Na₈Mo₂N₄SO₃ in P1
functional: DFT-r2SCAN
calculated energy band gap: 2.7 eV

Rb₂TeSeS₄ in P1, +2.4% strain applied along the [001] axis
functional: DFT-HSE06
electron band mass: 0.86 m_0

LaNiPtSn₂ in P4/nmm
functional: DFT (LDA)
remark: doubtful: it includes the strain energy of another functional's geometry
E_form: -0.7 eV per atom

IrRh₂Pt₁₂ in I4/m, at 5 gigapascals
functional: SevenNet-0 (machine-learned potential)
volume per atom: 15 Å³/atom

Pd₃Cu₂In₂ in R3̄m
functional: DFT-PBEsol
near-Fermi-level density of states (DOS, window half-width ≈ 0.2 eV): 0.358 states/eV per atom

Rb₂MnH₄ in I4/mmm, at the lattice parameters of Rb₂MgH₄
functional: PBEsol+SOC
magnetic moment: 0.7 μB per atom

Sb₄MnSe₈ in R3̄m, (0001)-plane biaxial strain: +1.6%
functional: DFT-r2SCAN
volume per atom: 27 Å³/atom

Ni6In2BiSb in P-6m2
functional: MACE-MPA-0 (machine-learned potential)
elastic stiffness constant C44: 42.90 GPa
VRH Poisson's ratio: 0.325
longitudinal acoustic velocity (polycrystalline average): 4.205 km s⁻¹
v_t (polycrystal): 2.143 km s⁻¹
Debye temperature (elastic): 281.8 K

Pb₂Cd₃SeTe₄ in Cm
functional: PET-MAD-S 1.6 (machine-learned potential)
remark: without LO-TO splitting
maximum zone-center phonon frequency (no LO-TO splitting): 185 cm-1

NaBaCdSb in P4₂/mmc
functional: DFT-PBEsol
total-energy difference E − E(ordered F4̄3m): 92.55 meV/atom

Ag₄Cu₅Al₃ in P3m1
functional: r2SCAN+rVV10
near-Fermi-level density of states (DOS, window half-width ≈ 0.4 eV): 0.254 states/eV per atom

Hg3Zn2S5 in R3m, +2% biaxial strain in the (11-20) plane
functional: MACE-MPA-0+D3(BJ) (machine-learned potential)
volume per atom: 24 Å³/atom

Na₂PdI₆ in R3̄
functional: MN12-SX
calculated minimum direct energy gap: 1.412 eV

B13O2 in R-3m
functional: LAK
remark: doubtful: it includes the strain energy of another functional's geometry
E_form: 0.0 eV per atom

Ag₄In₃Sb in Cmmm
functional: PET-OMat-S (machine-learned potential)
remark: without LO-TO splitting
maximum zone-center phonon frequency (no LO-TO splitting): 143 cm-1

RuCo2Al3 in P4/mmm
functional: SevenNet-l3i5 (machine-learned potential)
E_form: -0.7 eV per atom

Hf₂Sn₂S₇Se in P3m1
functional: DFT (LDA)
remark: doubtful: it includes the strain energy of another functional's geometry
E_form: -1.1 eV per atom

RuAuP in F4̄3m
functional: DFT-HSE06
remark: doubtful: it includes the strain energy of another functional's geometry
E_form: 0.0 eV per atom

CdSb₂ in Pa3̄
functional: DFT (LDA)
remark: doubtful: it includes the strain energy of another functional's geometry
E_form: 0.2 eV per atom

ReW2MoSe8 in Imm2
functional: GFN1-xTB (tight binding)
near-Fermi-level density of states (DOS, window half-width ≈ 0.4 eV): 0.225 states/eV per atom

HfPtMn in I4mm
functional: PET-OMat-S (machine-learned potential)
Voigt–Reuss–Hill shear modulus: 50.41 GPa
Young's modulus (Voigt–Reuss–Hill average): 134.0 GPa
largest normal-mode wavenumber at the simulation cell's Brillouin-zone center: 201.2 cm-1
VRH Poisson's ratio: 0.329
longitudinal acoustic velocity (polycrystalline average): 3.734 km s⁻¹
v_t (polycrystal): 1.884 km s⁻¹

HfTaZr in P4/nmm
functional: vdW-DF3-opt2
near-Fermi-level density of states (DOS, window half-width ≈ 0.2 eV): 1.610 states/eV per atom

C₁₆H₁₆N₂S₄ in P1̄, at 2 gigapascals
functional: r2SCAN+D3(BJ)
electron band mass: 1.95 m_0

CsCl-type caesium bromide in Pm3̄m, (110)-plane biaxial strain: -0.8%
functional: evGW0@r2SCAN
calculated minimum direct energy gap: 7.320 eV
measured: unstrained CsBr (CsCl type, Pm-3m): band gap 7.3 eV (mostly low-temperature values)